First-principles data

Compound; Symmetry; Case; Method; Remark; Result
Ca2CuZn2As3; #194; -; DFT (r2SCAN); -; "strongest infrared line 194 cm-1; strongest infrared line's intensity 1117 km/mol; total infrared intensity 2400 km/mol; highest polar longitudinal frequency 245 cm-1"
Tb2SnS5; Pbam; -; DFT (r2SCAN); -; "rms displacement along one axis (S, 0 K) 5.0 pm; rms displacement along one axis (S, 300 K) 8.3 pm; rms displacement along one axis (Sn, 0 K) 3.6 pm; rms displacement along one axis (Sn, 300 K) 8.0 pm; rms displacement along one axis (Tb, 0 K) 3.5 pm; rms displacement along one axis (Tb, 300 K) 8.4 pm"
CdC2O4·3H2O; #2; holes; HSE06+SOC; The holes are so heavy that they may hop rather than move in bands, which the calculation assumes; "Seebeck coefficient at 900 K (doping 1e+18 per cm³) 830 μV/K; Seebeck coefficient at 900 K (doping 1e+19 per cm³) 632 μV/K; Seebeck coefficient at 900 K (doping 1e+20 per cm³) 434 μV/K; Seebeck coefficient at 900 K (doping 1e+21 per cm³) 235 μV/K"
LuWO4Cl; P-1; at 300 K; DFT (r2SCAN); -; "frequency below which heat is carried (50%) 41 cm-1; frequency below which heat is carried (90%) 189 cm-1"
InSbS; #12; -; HSE06+SOC; -; undoped carriers of each sign (900 K) 1.1e+16 per cm³
RhSeF; #156; holes; r2SCAN+SOC; The undoped crystal's own electrons and holes change the coefficient by 10 μV/K or more up to 10¹⁸ per cm³ at 900 K, and the second set's often at heavier doping and lower temperature too. Those values hang on the gap, and on giving electrons and holes the same relaxation time. r2SCAN usually makes a gap too narrow. HSE06 gives these bands a gap of 1.67 eV; "Seebeck coefficient at 900 K (doping 1e+18 per cm³) 460 μV/K; Seebeck coefficient at 900 K (doping 1e+19 per cm³) 448 μV/K; Seebeck coefficient at 900 K (doping 1e+20 per cm³) 260 μV/K; Seebeck coefficient at 900 K (doping 1e+21 per cm³) 118 μV/K"
Li2CaHfF8; #82; at 300 K; DFT (r2SCAN); -; "median free path (heat carriers) 35 nm; median speed (heat carriers) 2.5 km/s; median lifetime (heat carriers) 13 ps"
BaAgAuSe2; #67; -; r2SCAN+SOC; The undoped crystal's own electrons and holes change the coefficient by 10 μV/K or more up to 10¹⁸ per cm³ at 900 K, and the second set's often at heavier doping and lower temperature too. Those values hang on the gap, and on giving electrons and holes the same relaxation time. r2SCAN usually makes a gap too narrow. HSE06 gives these bands a gap of 1.26 eV; "undoped Seebeck coefficient (a, 600 K) 513 μV/K; undoped Seebeck coefficient (a, 900 K) 366 μV/K; undoped Seebeck coefficient (b, 600 K) -351 μV/K; undoped Seebeck coefficient (b, 900 K) -294 μV/K; undoped Seebeck coefficient (c, 600 K) -531 μV/K; undoped Seebeck coefficient (c, 900 K) -423 μV/K"
Sr3As4; #43; -; r2SCAN+SOC; The undoped crystal's own electrons and holes change the coefficient by 10 μV/K or more up to 10¹⁸ per cm³ at 600 K and up to 10¹⁹ at 900 K, and the second set's often at heavier doping and lower temperature too. Those values, of which some even have their sign reversed, hang on the gap, and on giving electrons and holes the same relaxation time. r2SCAN usually makes a gap too narrow. HSE06 gives these bands a gap of 1.12 eV; "undoped carriers of each sign (600 K) 4.9e+16 per cm³; undoped carriers of each sign (900 K) 1.6e+18 per cm³"
CaMn(SeO4)2; #119; -; r2SCAN+U and HSE06; signs depend on the cell's orientation; "piezoelectric stress coefficient (e15) 0.41 C/m²; piezoelectric stress coefficient (e31) 0.05 C/m²"
Ba2NbN3; #15; -; DFT (r2SCAN); -; "mean on site force constant (Ba) 85 N/m; mean on site force constant (Nb) 578 N/m; mean on site force constant (N) 184 N/m"
MgCdTeSe; R3m; -; r2SCAN+rVV10; -; "rms displacement along one axis at 298 K (Mg) 0.135 Å; rms displacement along one axis at 298 K (Cd) 0.153 Å; rms displacement along one axis at 298 K (Te) 0.135 Å; rms displacement along one axis at 298 K (Se) 0.125 Å"